First-principles data

Formula, Space group, System, Functional, Remark, Result
(101̄0)-oriented Pt₂PdSn₆ surface, "P3̄m1, No. 164", thickness t = 7.9 Å, HSE06 hybrid DFT, doubtful, density of electronic states g(E) within roughly 0.2 eV on either side of the Fermi level 0.460 states/eV per atom
(1 1 1)-oriented PdIn₂ surface, "Fm3̄m, No. 225", thickness t = 7.3 Å, r2SCAN meta-GGA, doubtful, density of electronic states g(E) within roughly 0.2 eV on either side of the Fermi level 0.450 states/eV per atom
(1 0 0)-oriented Zr₂AuGe₂ surface, "P4/mbm, No. 127", thickness t = 10.2 Å, r2SCAN meta-GGA, -, density of electronic states g(E) within roughly 0.2 eV on either side of the Fermi level 0.634 states/eV per atom
Ni₂GaP, -, "(010) thin film, ~8 Å thick, indexed on the ordered crystal's axes", HISS+SOC, -, density of electronic states g(E) within roughly 0.2 eV on either side of the Fermi level 0.348 states/eV per atom
Sc4FeCo3, I4/mmm, "(100) surface, 10.8 Å film", GGA-PBEsol, -, density of electronic states g(E) within roughly 0.2 eV on either side of the Fermi level 1.045 states/eV per atom; DOS spin polarization near EF -24.96 %; largest local magnetic moment (spin contribution) 2.074 Bohr magnetons
(1 0 0)-oriented Mg₄AgCu surface, "I422, No. 97", thickness t = 6.5 Å, GGA-PBEsol, doubtful, density of electronic states g(E) within roughly 0.2 eV on either side of the Fermi level 0.447 states/eV per atom
(1 1 0)-oriented Heusler HfNi₂Al surface, "Fm3̄m, No. 225", thickness t = 8.5 Å, TM, -, density of electronic states g(E) within roughly 0.2 eV on either side of the Fermi level 0.579 states/eV per atom
(1 0 0)-oriented YZnGa₃ surface, "I4mm, No. 107", thickness t = 8.3 Å, HSE06 hybrid DFT, -, density of electronic states g(E) within roughly 0.2 eV on either side of the Fermi level 0.239 states/eV per atom
(1 1 0)-oriented Sc₅RuAl₄ surface, "P4/mmm, No. 123", thickness t = 4.7 Å, GGA-PBEsol, -, density of electronic states g(E) within roughly 0.2 eV on either side of the Fermi level 0.810 states/eV per atom
(1 0 0)-oriented Y₈Ag₂Ga surface, "C2/m, No. 12", thickness t = 8.4 Å, SCAN+rVV10, -, density of electronic states g(E) within roughly 0.2 eV on either side of the Fermi level 1.131 states/eV per atom
PdAg4Sn, C2/m, -, r2SCAN+SOC, -, density of electronic states g(E) within roughly 0.2 eV on either side of the Fermi level 0.300 states/eV per atom
Mg4Ag5Zn, P4/mmm, "(110) surface, 9.2 Å film", r2SCAN+SOC, doubtful, density of electronic states g(E) within roughly 0.2 eV on either side of the Fermi level 0.344 states/eV per atom